DFT results

MnGa₂Se₂S₂ (C2, No. 5); r²SCAN; ΔH_f -0.85 eV atom⁻¹
Sr₂PdPt₃Si₄ (P4̄m2, No. 115); r²SCAN; ΔH_f -0.94 eV atom⁻¹
Rb₂BiUTe₄ (P2/m, No. 10); r2SCAN+rVV10; ΔH_f -0.98 eV atom⁻¹
Ba₁₂RhAu₅ (C2/m, No. 12); r2SCAN+rVV10; ΔH_f -0.47 eV atom⁻¹
AgNpBr₄ (P2/m, No. 10); r2SCAN+rVV10; ΔH_f -1.37 eV atom⁻¹
MgRhSb (F-43m); r²SCAN; ΔH_f -0.57 eV atom⁻¹
AgTcF5 (C2/c); r²SCAN; ΔH_f -2.08 eV atom⁻¹
Y2NiRh3Ge4 (P-4m2); r²SCAN; ΔH_f -0.88 eV atom⁻¹